PBE+D3(BJ) gives a nanosheet of tetradymite (Bi₂Te₂S) (thickness 1 layer) an E_vac − E_VBM of 5.38 eV.